{"compound": "4H-SiC", "space_group": "P63mc", "system": "F-for-C substitution adjacent to a Ga-for-Si substitution, 4H polytype, charge 0, on the Si site with 4 C at 1.89 to 1.90 Å and the C site with 4 Si at 1.89 Å, atom: C with 3 Si at 1.85 to 1.87 Å and 1 Ga at 1.95 Å, 2.0 Å from the defect", "method": "r2SCAN ΔSCF", "remark": "such values missed their lab check", "carbon 1s core-electron binding energy minus its value at the same site in the defect-free lattice [eV]": -0.20, "C 1s core-level binding energy shift relative to the average over C sites in the perfect crystal [eV]": -0.22, "C 1s BE shift due to initial-state effects, relative to the same lattice site in the pristine bulk [eV]": -0.07, "final-state term of the C 1s CLS (referenced to the equivalent site in the defect-free bulk) [eV]": -0.13}
{"compound": "bare (10-10) face of GaN", "system": "C atom (in CH3Ga; bonded to 3 H and Ga) of reacted GaMe3 (split into CH3Ga (on Ga and N) and 2 × CH3 (on Ga)), coverage 1.01 per nm²", "method": "PBEsol ΔSCF on r2SCAN+rVV10 geometries", "remark": "not checked against measurements; other products may be lower", "chemical shift ΔE_b of the C 1s core level relative to C with 3 H and one Ga as bonded neighbours in an isolated Ga(CH3)3 molecule [eV]": 0.14}
{"compound": "SiO2(101) (α-cristobalite, single SiOH: 4.9 nm⁻²)", "system": "C atom (in a molecule with no bond to the surface; bonded to 3 C and Ru; one of 3 alike) of intact adsorbed (2,4-dimethylpentadienyl)(ethylcyclopentadienyl)ruthenium, coverage 0.61 per nm²", "method": "HSE06 ΔSCF on r2SCAN+rVV10 geometries", "remark": "not checked against measurements", "core-level C 1s binding-energy shift (relative to C bonded to 3 C and Ru in gaseous Ru(EtCp)(dmpd), a mean over 3 such atoms) [eV]": 0.25}
{"compound": "monoclinic HfO2(-111) hydroxylated to 2.3 bridged and 2.3 terminal OH groups/nm²", "system": "C atom (bonded to 3 H and Si; one of 3 alike) of intact adsorbed SiMe3(OH), coverage 0.76 per nm²", "method": "HSE06 ΔSCF on r2SCAN+rVV10 geometries", "remark": "not checked against measurements", "core-level C 1s binding-energy shift (relative to C bonded to 3 H and Si in gaseous SiMe3(OH)) [eV]": -0.45}